Simulation summary

| Formula | Space group | System | Theory | Result |
|---|---|---|---|---|
| RuNiSi | - | (001) thin film, about 10 Å thick (on the ordered crystal's own axes) | LDA | work function 5.02 eV |
| Ag4Cu | P4/nmm | - | PET-MAD-S 1.6 (machine-learned potential) | volume 16.2 Å³/atom |
| YTiGe | I4/mmm | (100) surface, 8.0 Å film | PBEsol+DMFT | largest lasting moment of a d shell in the paramagnet 0.926 μB; largest instantaneous moment of a d shell 1.869 μB; mass enhancement of the quasiparticles 1.297 |
| orthorhombic Cu₂GeS₂Te | Imm2 | P incorporated on the S sublattice (PS), 1 in 10 | r²SCAN | substitution energy 1.02 eV |